DFT results

Formula & Space group & Theory & Remark & Result \\
\hline
Li$_9$Fe$_5$F$_{20}$ (lithium iron fluoride) & C2, No. 5 & r2SCAN+U & the magnetic order is undecided & magnetic moment 0.3 μB/atom \\
Lu$_3$Pt intermetallic & Pm-3m, No. 221 & GGA-PBE & - & mean atomic volume 23 Å³/atom \\